According to r²SCAN + T-matrix and Boltzmann transport, Br replacing O (Br<sub>O</sub>) in monoclinic gallium sesquioxide (O site (CN = 3, two octahedral Ga neighbors), defect charge +1, defect density 1e20 cm^-3, carrier scattering of phonons excluded, mean over crystal directions) (remark: this method missed its lab check on dopants that give free carriers) has a κ<sub>lat</sub> at 300 K with the defects modeled as pure mass disorder of 17.4 W/(m K).